crystal & system & functional & remark & energy difference from the polar Pca2_1 phase, E − E(Pca2_1) [meV per formula unit] \\
\hline
lanthanum and cerium co-doped monoclinic Hf$_{0.5}$Zr$_{0.5}$O$_2$ (P21/c) on 12.5% and 6.25% of cation sites respectively, with 3.12% of O sites vacant for charge compensation & 0 GPa, Hf$_{13}$Zr$_{13}$La$_4$Ce$_2$O$_{62}$ quasirandom supercell, single configuration & HSE06 on r²SCAN+rVV10 geometries & not checked against measurements; the polar phase is strongly distorted & 15.5 \\